Computed values

formula  space group  case  method  result
monoclinic Hg2SnTe6Zn3  C2, No. 5  -  TM  DOS near EF (about ±0.4 eV) 0.290 states/eV per atom
trigonal Fe5Si  P-3m1, No. 164  -  v2-sregTM  total magnetic moment per atom 1.61 μ_B/atom
InF3  R-3c  -3% biaxial strain in the (0001) plane, other dimensions held  DFT (LDA)  electron effective mass 0.58 m₀
orthorhombic AgAu2Cd2MgY3  Amm2, No. 38  Amm2 configuration, 67% heteroatomic pairs  r2SCAN+rVV10  DOS near EF (about ±0.4 eV) 0.627 states/eV per atom